We ran r²SCAN on Al4 Cu1 Ga1 Se8 (P4̄2m) and found that its ρ is 4.34 g/cc, its E_compound − E_competing phases is 9 meV/atom and its E_coh per atom is 3.83 eV/atom. We ran r²SCAN on Cr1 Cu1 Te2 (P3̄m1) and found that its ρ is 7.07 g/cc, its E_compound − E_competing phases is 127 meV/atom, its E_coh per atom is 3.20 eV/atom and its DOS at EF is 0.21 per eV per atom.